With r2SCANh, we obtain for orthorhombic KNaCuP (Pmma, No. 51) a calculated Eg (direct) of 1.26 eV, a D_calc of 2.83 g/cm³ and a decomposition energy (negative if stable) of 41 meV atom⁻¹.
Calculations on cubic SrBe4SnO7 (F-43m, No. 216) with HSE06 yield a calculated Eg (direct) of 6.02 eV and a calculated band gap in the presence of spin-orbit coupling of 6.02 eV.
With HSE06, we obtain for cubic K2Pb2O3 (I213, No. 199) a calculated Eg (direct) of 2.39 eV.
With r²SCAN, we obtain for orthorhombic Ta3O7Br (Cmcm, No. 63) a calculated Eg (direct) of 2.46 eV.
Calculations on Ca3Mg2WSi2O12 (I41/acd) with HSE06 yield a calculated Eg (direct) of 4.24 eV.
In the lab, Al2SiO5 (P-1) shows a band gap of 9.4 eV (kyanite, 300 K, normal-incidence specular reflectance). Calculations on kyanite (Al2SiO5) with HSE06 yield a calculated Eg (direct) of 7.84 eV.
Calculations on monoclinic TaNbO5 (C2, No. 5) with HSE06 yield a calculated Eg (direct) of 4.45 eV.
Calculations on ilmenite-type manganese metagermanate (R-3, No. 148) with r2SCAN+U yield a calculated Eg (direct) of 2.68 eV.